Task: estimate the vdW-DF-C09 result for Y4Sb3As (Pm-3m).
Answer: mixing energy relative to YSb and YAs in the Fm-3m structure 39.84 meV per atom